With PBEsol, we obtain for the (100) surface of Mg2Zn3Al2 [C2/m] (9.1 Å film) a calculated E$_g$ of 0.00 eV.

Calculations on PdSeICl [#2] with HSE06 yield a calculated E$_g$ of 1.43 eV.

With HSE06, we obtain for ordered Cs$_2$AgP$_{0.5}$As$_{0.5}$ [#38] a calculated E$_g$ of 1.65 eV.

With PBEsol, we obtain for TaMo$_2$CN$_2$ [#187] a calculated E$_g$ of 0.00 eV.

Calculations on Rb$_2$NbBr$_2$I$_4$ [#12] with vdW-DF3-opt2 yield a calculated E$_g$ of 0.00 eV.

Calculations on a (110)-oriented surface of L10 PdCd (thickness t = 8.5 Å) with PBEsol yield a calculated E$_g$ of 0.00 eV.

With DD-r²SCANH+SOC, we obtain for Fr6H2BrF3 [Cm] a calculated E$_g$ of 5.15 eV.

Calculations on BaAg$_2$Sn$_2$ [#69] with MS-PBEl yield a calculated E$_g$ of 0.00 eV.

Calculations on Ca$_2$Nb$_4$Ir$_3$Pt [#38] with r2SCAN yield a calculated E$_g$ of 0.00 eV.

With N12-SX, we obtain for the (100) surface of Ba2CaS3 [Immm] (6.4 Å film) a calculated E$_g$ of 2.10 eV.

With r2SCAN, we obtain for a (10$\bar{1}$0)-oriented surface of Sc$_4$PdNi$_2$Zn [#166] (thickness t = 5.2 Å) a calculated E$_g$ of 0.00 eV.

With HSE06, we obtain for ordered Hf$_{0.5}$Ti$_{0.5}$Cr$_3$C$_2$N$_2$ [#2] a calculated E$_g$ of 0.00 eV.

Calculations on a (010)-oriented surface of PbSnS$_3$ [#62] (thickness t = 7.8 Å) with HISS yield a calculated E$_g$ of 3.40 eV. In experiments on bulk PbSnS3 (orthorhombic, Pnma), the band gap is 1.05 eV.

Calculations on Ti$_6$W$_3$Co$_2$Ni [#65] with r2SCAN yield a calculated E$_g$ of 0.00 eV.

Calculations on Ca5Pd2 [C2/c] with HSE06 yield a calculated E$_g$ of 0.00 eV.

Calculations on a (10$\bar{1}$0)-oriented surface of Ta$_4$W$_5$ [#164] (thickness t = 7.8 Å) with HSE06 yield a calculated E$_g$ of 0.00 eV.

With LDA, we obtain for the (100) surface of WAg [Cmme] (7.9 Å film) a calculated E$_g$ of 0.00 eV.

Calculations on Cs$_2$Hg$_3$Sn$_2$S$_8$ [#2] with HSE06 yield a calculated E$_g$ of 2.75 eV.

With HSEsol, we obtain for SrCaPdGa [#38] a calculated E$_g$ of 0.00 eV.

Calculations on a (100)-oriented surface of ScPt$_2$Si$_2$ [#129] (thickness t = 9.7 Å) with HSE06 yield a calculated E$_g$ of 0.00 eV.

Calculations on the (100) surface of Fe2PdNi [I4/mmm] (3.6 Å film) with PBEsol yield a calculated E$_g$ of 0.00 eV.

With r²SCAN+rVV10, we obtain for YSc$_4$Ir$_5$ [#123] a calculated E$_g$ of 0.00 eV.

With HSE06, we obtain for a (001)-oriented surface of CaIrIn$_4$ [#51] (thickness t = 22.3 Å) a calculated E$_g$ of 0.00 eV.

Calculations on a (11$\bar{2}$0)-oriented surface of CaZnPH [#166] (thickness t = 4.0 Å) with r2SCAN yield a calculated E$_g$ of 2.17 eV.